Computed values

formula, space group, case, functional, remark, result, experiment
trigonal Ag8FO3, "P-3m1, No. 164", -, r2SCAN meta-GGA, -, ΔHf -0.28 eV per atom, -
(0001)-oriented C40 chromium disilicide surface, "P6222, No. 180", film 8.4 angstroms in thickness, LAK, -, calculated band gap Eg 0.00 eV, "bulk CrSi2 (C40, P6222): band gap 0.35 eV (thermal gap, resistivity and Hall effect)"
(110)-oriented orthorhombic LaOS surface, "Cmce, No. 64", film 10.7 angstroms in thickness, DFT (PBEsol), -, surface energy γ 0.96 J/m², -
KLaHf2O6, I-42m, -, DFT (PBE), -, directional harmonic mean hole mass ⟨1/mh*⟩⁻¹ 1.276 m_0, -
(110)-oriented tetragonal lithium nitride hydride surface, "I41/a, No. 88", film 8.5 angstroms in thickness, PBE+D2, doubtful: it includes the strain energy of another functional's geometry, surface energy γ 1.08 J/m², -
In2Ga2MgCdO8, Pm, -, MACE-MPA-0+D3(BJ) (machine-learned potential), -, polycrystalline transverse sound velocity 2.745 km/s; Debye temperature from elastic constants 396.6 K, -
cubic ordered Rb0.5Na0.5, "Pm-3m, No. 221", -, rSCAN, doubtful: it includes the strain energy of another functional's geometry, ΔE_mix vs. Im-3m Rb and Im-3m Na 31.73 meV atom⁻¹, -
trigonal ordered Sc0.5Al0.5N, "P3m1, No. 156", "neutral Cu interstitial defect (Cu(i)), 36-atom supercell, referenced to the pure elements", PET-OMat-S (machine-learned potential), -, E_form 3.20 eV, -
(001)-oriented B19 PtTi surface, "Pmma, No. 51", film 14.5 angstroms in thickness, DFT (PBEsol), -, work function φ 3.93 eV, -
(100)-oriented D0a MoNi3 surface, -, film 4.2 angstroms in thickness, WC, -, DOS within ~0.2 eV of EF 0.886 states/eV per atom, -
monoclinic Al2Sn2TiW, "Cc, No. 9", -, PBEsol+SOC, doubtful: it includes the strain energy of another functional's geometry, ΔH_mix relative to TiWSn4 (Fdd2) and TiWAl4 (Fdd2) 22.34 meV atom⁻¹, -
In5AlP6, Pm, "S substituting for P (site 3 of 6), 1 in 12", PBE+D4, doubtful: it includes the strain energy of another functional's geometry, substitution energy -0.11 eV, -
(001)-oriented orthorhombic Bi2Li9Sb surface, "Immm, No. 71", film 7.0 angstroms in thickness, r2SCAN+D3(BJ), -, surface energy γ 0.76 J/m², -
MoPt2, -, "(001) film, about 12 Å thick", optB88-vdW, -, work function φ 5.71 eV, -
(010)-oriented monoclinic Li3O6SbZn2 surface, "C2/m, No. 12", film 4.6 angstroms in thickness, PBE0@PBE, -, calculated band gap Eg 4.51 eV, -
wurtzite ZnO, P63mc, "(10-10) surface, 11.2 Å film", MACE-MPA-0 (machine-learned potential), -, surface energy γ 0.89 J/m², -